Calculated properties

1. cubic ordered In0.75Al0.25As (P-43m), molybdenum interstitial, an ordered alloy: r2SCAN+rVV10 (remark: this charge state isn't settled) net atomic charge of Mo from Bader analysis, defect charge state +1 0.46 e
2. rutile TiO2, molybdenum interstitial: r2SCAN (remark: this charge state isn't settled) net atomic charge of Mo from Bader analysis, defect charge state +6 2.84 e, net atomic charge of Mo from Bader analysis, defect charge state +2 1.83 e, net atomic charge of Mo from Bader analysis, defect charge state +1 1.64 e, net atomic charge of Mo from Bader analysis, defect charge state 0 1.47 e
3. B-Nb2O5, niobium-site molybdenum: r2SCAN net atomic charge of Mo from Bader analysis, defect charge state +1 2.89 e, net atomic charge of Mo from Bader analysis, defect charge state 0 2.68 e, net atomic charge of Mo from Bader analysis, defect charge state -1 2.50 e, net atomic charge of Mo from Bader analysis, defect charge state -2 2.25 e
4. c-BP, molybdenum interstitial: r2SCAN net atomic charge of Mo from Bader analysis, defect charge state +2 0.77 e, net atomic charge of Mo from Bader analysis, defect charge state +1 0.69 e, net atomic charge of Mo from Bader analysis, defect charge state 0 0.62 e
5. GaAl3P4 (P-43m), Mo on Al's site, an ordered alloy: r2SCAN (remark: this charge state isn't settled) net atomic charge of Mo from Bader analysis, defect charge state 0 0.95 e
6. ferroelectric LiNbO3, niobium-site molybdenum: r2SCAN net atomic charge of Mo from Bader analysis, defect charge state +1 2.89 e, net atomic charge of Mo from Bader analysis, defect charge state 0 2.66 e, net atomic charge of Mo from Bader analysis, defect charge state -1 2.42 e, net atomic charge of Mo from Bader analysis, defect charge state -2 2.16 e
7. monoclinic ordered In0.125Al0.875N (Cm), aluminum-site molybdenum, an ordered alloy, on the 4b site with 4 N neighbours at a mean 1.90 Å: r2SCAN net atomic charge of Mo from Bader analysis, defect charge state +3 2.32 e, net atomic charge of Mo from Bader analysis, defect charge state +2 2.09 e, net atomic charge of Mo from Bader analysis, defect charge state +1 1.82 e
8. alpha-quartz GeO2 (P3_121), germanium-site molybdenum: r2SCAN net atomic charge of Mo from Bader analysis, defect charge state +2 2.84 e, net atomic charge of Mo from Bader analysis, defect charge state +1 2.56 e, net atomic charge of Mo from Bader analysis, defect charge state 0 2.27 e
9. Pb2ZrTiO6 (R3m), Mo on Ti's site: r2SCAN net atomic charge of Mo from Bader analysis, defect charge state +2 2.91 e, net atomic charge of Mo from Bader analysis, defect charge state +1 2.64 e, net atomic charge of Mo from Bader analysis, defect charge state 0 2.36 e, net atomic charge of Mo from Bader analysis, defect charge state -1 2.02 e
10. anosovite-type Ta3N5, tantalum-site molybdenum, on the 8f site with 6 N neighbours at a mean 2.09 Å: r2SCAN net atomic charge of Mo from Bader analysis, defect charge state +1 2.40 e, net atomic charge of Mo from Bader analysis, defect charge state 0 2.24 e, net atomic charge of Mo from Bader analysis, defect charge state -1 2.04 e
11. Mo(110) with an adatom, added Mo atom (originally bonded to 4 Mo) carrying 3 HCOO, 1.75 nm² cell: r2SCAN+rVV10 (remark: a state may be metastable) QTAIM charge of the Mo atom 1.00 e, total Bader charge of the ligands -3.46 e, distance the Mo atom is displaced outwards 0.08 Å, shortest bond length between the Mo atom and the surface 2.31 Å, number of bonds still linking the Mo atom to the surface 2
12. tetragonal HfSiO4 (I4_1/amd), molybdenum interstitial: r2SCAN net atomic charge of Mo from Bader analysis, defect charge state +6 2.82 e, net atomic charge of Mo from Bader analysis, defect charge state +5 2.51 e, net atomic charge of Mo from Bader analysis, defect charge state +3 1.83 e, net atomic charge of Mo from Bader analysis, defect charge state +2 1.44 e, net atomic charge of Mo from Bader analysis, defect charge state +1 1.03 e, net atomic charge of Mo from Bader analysis, defect charge state 0 0.54 e